First-principles data

Compound	Symmetry	System	Method	Remark	Result
amorphous In-Ga-Zn oxide (In:Ga:Zn = 5:1:3)	-	O atom (bonded to 2 In and 1 Zn; 3.15 Å from the defect) at an O vacancy holding one H (charge +1; as H on metal; the missing O was bonded to 1 Ga and 2 Zn; nearest metals Ga at 1.8 Å, Zn at 2.0 Å, Zn at 2.3 Å, Zn at 2.9 Å and Zn at 3.2 Å)	HSE06 on r2SCAN geometries	such values missed their lab check; a learned potential made the glass	C_Q(¹⁷O) 5.88 MHz
gas-phase reaction ZnMe(nBu) → ZnMe + nBu	-	-	a collision-limit estimate on CCSD(T)//PBE0-D3(BJ)	not checked against measurements	log10 of an upper bound on the high-pressure rate constant in s⁻¹ at 200 °C -14.9; log10 of an upper bound on the high-pressure rate constant in s⁻¹ at 300 °C -9.1; log10 of an upper bound on the high-pressure rate constant in s⁻¹ at 400 °C -5.0
SiH(NMe2)3 adsorbed on Si(100)-(2×1), with one OH and one H on each dimer, and every OH on the same side of the row	-	coverage 0.85 per nm², intact	HSE06-D3//r2SCAN+rVV10	not checked against measurements	energy of adsorption, negative when adsorption is favorable -0.84 eV
Pd2Sb	Cmc21	r2SCAN structure, axes a < c < b	r2SCAN + SOC + Boltzmann transport with a constant mean free path	the same calculation in r2SCAN missed its lab check	effective carrier density derived from the magnitude of the averaged Hall coefficient at 295 K 3.50 ×10²² cm⁻³; ratio of Hall mobility to mean free path (in nm) at 295 K 0.629 cm²/(V s)
hydroxylated m-ZrO$_2$($\bar{1}$11) with 4.5 bridging OH/nm²	-	reaction O-H* + Ru(EtCp)2 → O-Ru(EtCp)* + EtCpH (Ru(EtCp)2 = bis(ethylcyclopentadienyl)ruthenium) at a full inhibitor layer of 3-hexyne (bound by hexyne + H* → C6H11*; 3.0 per nm²), 1.33 nm² cell, gas at 10 Pa	transition-state theory on optB88-vdW//r2SCAN+rVV10	not checked against measurements; from a constrained structure, not a true saddle; the final products' energy is unknown; with estimated vibrations	log10(net TOF / s⁻¹) at 150 °C, without competing reactions -57.1; log10(net TOF / s⁻¹) at 250 °C, without competing reactions -46.5; log10(net TOF / s⁻¹) at 350 °C, without competing reactions -39.4
Sn(OtBu)4 adsorbed on bare Cu(111)	-	coverage 0.67 per nm², reacted: split into SnC12H27O3 (on Cu) and C4H9O (on Cu), 1 Sn-O bond opened	vdW-DF2	the same calculation in r2SCAN+rVV10 missed its lab check; other products may be lower	reactive chemisorption energy, gas-phase reference (negative = exothermic) -2.19 eV
bilayer MoSSe with the Se–Se interface (S–Mo–Se/Se–Mo–S) and AbA BcB stacking	-	sites lettered from the bottom, anions in capitals	HSE06 on r2SCAN+rVV10 geometries	not checked against measurements	energy difference between the two topmost valence bands at K 41 meV; ⟨φ⟩_top − ⟨φ⟩_bottom (layer averages of the electrostatic potential at the atoms) -33.1 mV
reaction CH2C* → CH2* + C* on Si-terminated ZrSi2(021) (axes c < a < b)	-	-	rev-vdW-DF2	this method missed its lab check	energy barrier for the surface reaction from the adsorbed initial state 1.42 eV
amorphous In-Ga-O with In:Ga = 1:1	-	In atom (with a share of the trapped electrons; neighbours O at 2.09, 2.19, 2.29 and 2.38 Å; nearest metal In at 2.87 Å; 1.55 Å from the defect) at an O vacancy (charge 0; the missing O was bonded to 2 In and 1 Ga; nearest metals In at 1.6 Å, In at 1.8 Å, Ga at 2.2 Å, Ga at 3.6 Å and Ga at 3.7 Å)	r2SCAN ΔSCF	not checked against measurements; a learned potential made the glass	core-electron binding energy shift ΔCEBE of In 3d from the In mean in the defect-free film -0.56 eV
a-Si$_3$N$_4$ surface bearing 4.3 NH$_2$ groups and 4.3 NH groups per nm²	-	reaction AcOH → OAc* + H* (by O-H scission, opening one of the surface's Si-N bonds; AcOH = acetic acid), 1.16 nm² cell	r2SCAN+rVV10	this method missed its lab check on barriers; its edge-sharing tetrahedra may be unusually reactive; one patch of a glass that a learned potential made; the slab has a lower form	transition-state energy relative to the adsorbed state 0.47 eV; transition-state energy relative to the separated reactants -0.55 eV
methylated amorphous SiO2 (a model of SiOCH), with 2.8 Si-CH3 and 1.4 OH per nm², carrying the product of C-H* + RuO4 → C-(RuO4·H)*	-	H2 adsorbed, 1.45 nm² cell, gas at 10 Pa	transition-state theory on ωB97M-V//r2SCAN+rVV10	not checked against measurements; one patch of a glass that a learned potential made; the slab may have a lower form	log10 θ$_{mol}$,eq (fractional, non-reactive) at 250 °C -8.1
OSG network (SiCOH) of composition Si$_{32}$C$_{16}$O$_{48}$H$_{32}$ whose bridging units are 25% CH$_2$	-	reaction Si-O + H2 → Si-H + H-O of one molecule with one Si-O bond, at one 1.63 Å bond picked as typical, with the attacked Si bonded to 4 O, and the leaving O to 2 Si at an angle of 128° to the bond, in the product	r2SCAN+rVV10	the glass is a bond-switching model	q$_{Bader}$(attacked Si) 3.13 e; partial charge (Bader) on the leaving O -1.48 e; q$_{Bader}$(attacking H of the molecule) -0.67 e; Bader charge q(H) of the transferred atom 0.65 e
low-density amorphous InGaZnO$_4$ (5.53 g/cm³)	-	O atom (neighbours Zn at 1.85 Å (which has 4 O), In at 2.11 Å (4 O), In at 2.15 Å (6 O); 2.87 Å from the defect) at an O vacancy (charge +1; the missing O was bonded to 2 In and 1 Ga; nearest metals In at 1.9 Å, In at 2.2 Å, Ga at 2.9 Å, Ga at 3.2 Å and Zn at 3.2 Å)	LAK on r2SCAN geometries	a learned potential made the glass; this form is never the stable one in HSE06	s-like net spin within the atom's PAW radius 0.007 electrons; α minus β p-electron population in the atom's PAW sphere 0.065 electrons
LuOs$_3$B$_2$	P6/mmm	r2SCAN structure	PBEsol	-	v$_F$ (Fermi-surface average) 5.08 ×10⁵ m/s
reaction MoO2F2(g) + 1/2 chd(g) → Mo(s) + 1/3 C6H6(g) + CO2(g) + 2 HF(g)	-	chd: 1,3-cyclohexadiene	ωB97M(2) with measured sublimation enthalpies	the same calculation in ωB97M-V missed its lab check	reaction enthalpy at 298 K 0.33 eV
gas-phase reaction AuMe(PH3) → AuMe + PH3	-	-	a collision-limit estimate on PBE0-D3(BJ)	not checked against measurements	log10 of an upper bound on the high-pressure rate constant in s⁻¹ at 200 °C 0.7; log10 of an upper bound on the high-pressure rate constant in s⁻¹ at 300 °C 3.5; log10 of an upper bound on the high-pressure rate constant in s⁻¹ at 400 °C 5.5
OH-terminated amorphous HfO$_2$ (6.7 OH nm⁻²)	-	reaction O-H* + PH2(tBu) → O-PH(tBu)* + H2 (PH2(tBu) = (tert-butyl)phosphine), 1.19 nm² cell	r2SCAN+rVV10	not checked against measurements; one patch of a glass that a learned potential made	ΔE$_r$ for non-interacting reactants going to non-interacting products, with the surface annealed -0.50 eV
amorphous Al$_2$O$_3$ with a surface OH density of 7.2 nm⁻²	-	surface O atom (bonded to H and Al, and to Mg of the adsorbate; 0.2 Å below the adsorbate-free surface's top heavy atom) beside intact adsorbed MgCp2, coverage 0.90 per nm²	HSE06 ΔSCF on r2SCAN+rVV10 geometries	its lab check passed, but had no case like this; one small patch, and a learned potential made the glass; the surface is metastable, as it has a lower form; partly dissociated, with a bond stretched by over 18%; a bond of the surface opens	O 1s binding energy (referenced to the vacuum level of the adsorbate-free surface, calibrated to one measured line) 536.77 eV; O 1s relative binding energy (substrate line set to zero) 0.78 eV
gas-phase ion-pair process e⁻ + PO(OH) → PO⁺ + OH⁻ + e⁻	-	-	r2SCAN-D4//ωB97X-D3(BJ)	not checked against measurements	thermochemical threshold E$_{th}$(0 K) 11.65 eV
the Ir vacancy on fcc Ir(331)	-	ideal cut	r2SCAN + transition-state theory with r2SCAN vibrations	this method missed its lab check on pure metals' adatoms	log10 of the surface-defect hopping diffusivity in cm²/s at 300 °C, parallel to [$\bar{1}$10] -18.0; log10 of the mass-transfer surface diffusivity δ$_s$·D$_s$ in cm^3/s along [$\bar{1}$10] at 100 °C -45.0; log10 of the mass-transfer surface diffusivity δ$_s$·D$_s$ in cm^3/s along [$\bar{1}$10] at 300 °C -32.6; log10 of the mass-transfer surface diffusivity δ$_s$·D$_s$ in cm^3/s along [$\bar{1}$10] at 400 °C -29.2
wurtzite ZnO containing 41.7 at.% beryllium relative to total cations	-	stress-free, one quasi-random Zn28Be20O48 cell	r2SCAN+rVV10	-	mean Z* of Zn normal to the c axis 2.00 e; average Born effective charge of Zn, ∥ c 2.09 e; mean Z* of Be normal to the c axis 1.92 e; average Born effective charge of Be, ∥ c 1.95 e; mean Z* of O normal to the c axis -1.97 e; average Born effective charge of O, ∥ c -2.03 e
wurtzite ZnO containing 58.3 at.% magnesium relative to total cations	-	stress-free, one quasi-random Mg28Zn20O48 cell	LDA	the same calculation in r2SCAN+rVV10 missed its lab check	optical dielectric constant normal to the c-axis 3.54; ion-clamped dielectric constant parallel to c 3.63
adlayer of dmpd on Ru(10-11)	-	0.93 nm² cell, dmpd: 2,4-dimethylpentadienyl	r2SCAN+rVV10//rev-vdW-DF2	not checked against measurements	mean reaction energy per adsorbate for forming the adlayer from CH$_4$(g) and H$_2$(g), at 1.1 nm⁻² 4.08 eV; mean reaction energy per adsorbate for forming the adlayer from CH$_4$(g) and H$_2$(g), at 2.2 nm⁻² 4.65 eV
rutile-structured TiO$_2$ with Y-for-Ti and Cl-for-O substitutions (1 and 1, respectively, per 8-f.u. supercell)	-	lowest arrangement found, stress-free, space group Cm, the ideal rutile cell's axes a ≤ b, single domain at 0 K and fixed strain	r2SCAN+rVV10 with PBEsol's Born charges and ε∞	this method missed its lab check; a very soft mode makes the permittivity uncertain along one axis; the cell is polar, so this may be a frozen ferroelectric's response; its symmetry isn't settled; undoped rutile TiO2 comes out much too soft	smallest eigenvalue of the static dielectric tensor 18.8; second-largest principal static dielectric constant 42.4; largest eigenvalue of the static dielectric tensor 169